First-principles data

Crystal; Space group; Case; Theory; Remark; Energy of formation [eV]
Ti2IrRh9; P4/mmm; neutral Rh-on-Ir antisite, 48-atom cell, from the pure elements; HSE06; doubtful: it includes the strain energy of another functional's geometry; 0.02
Y2PtAg; P4/mmm; neutral Ag-on-Y antisite, 32-atom cell, from the pure elements; r2SCAN; -; 0.85
HfV3Ga2N2; P3m1; neutral V-on-Hf antisite, 32-atom cell, from the pure elements; PBEsol; -; 0.31
YZnPS; -; neutral P_{S} defect in a sheet, pure-element reservoirs, 32-atom supercell; PET-OMat-S (machine-learned potential); -; 3.12
Hf2WCr3; R-3m; neutral Cr_{Hf} defect, pure-element reservoirs, 24-atom supercell; BEEF-vdW; doubtful: it includes the strain energy of another functional's geometry; 1.76
In3GaAl3P7; Imm2; neutral In vacancy (site 3 of 3), 28-atom cell, from the pure elements; r2SCAN+D4; -; 4.82
Mg2Pd3Cu3; Pmmm; neutral Cu vacancy (next to 4 Cu, 4 Mg and 4 Pd), 32-atom cell, from the pure elements; HSE06; doubtful: it includes the strain energy of another functional's geometry; 0.91
Sn2GeS3Se3; P3m1; neutral S_{Ge} defect, pure-element reservoirs, 36-atom supercell; MS-PBEl; doubtful: it includes the strain energy of another functional's geometry; 2.07
Nb2W3Mo2; R-3m; neutral W_{Nb} defect, pure-element reservoirs, 28-atom supercell; SCAN+rVV10; doubtful: it includes the strain energy of another functional's geometry; 0.30
Ga3Al3As4Sb2; Pmm2; neutral Ga interstitial, 24-atom cell, from the pure elements; PBEsol; -; 1.84
K5AuO2Te; P4/mmm; neutral v_{Te} defect, pure-element reservoirs, 36-atom supercell; MACE-MPA-0+D3(BJ) (machine-learned potential); -; 3.45
Ga8PAs4Sb3; Cm; neutral P_{Sb} defect (site 1 of 3), pure-element reservoirs, 32-atom supercell; revTPSS; doubtful: it includes the strain energy of another functional's geometry; -0.43
MgAg5Zn; P4/mmm; neutral v_{Ag} defect (12-fold site), pure-element reservoirs, 28-atom supercell; PBEsol; -; 0.94
Mg4STe3; Pmm2; neutral S vacancy, 32-atom cell, from the pure elements; PBEsol; -; 4.14
La2PbI2; P-3m1; neutral v_{I} defect, pure-element reservoirs, 35-atom supercell; MS1; doubtful: it includes the strain energy of another functional's geometry; 2.93
In3GaSb4; C2; neutral v_{In} defect (site 2 of 2), pure-element reservoirs, 24-atom supercell; vdW-DF-C09; doubtful: it includes the strain energy of another functional's geometry; 0.99